DFT results

Formula  Space group  Method  Average net Bader charge per Cu atom [e]  Average net Bader charge per Ti atom [e]  Average net Bader charge per P atom [e]  Average net Bader charge per O atom [e]
monoclinic CuTi(PO₄)₂  P2₁/m, #11  r2SCAN+U  1.36  2.45  3.88  -1.45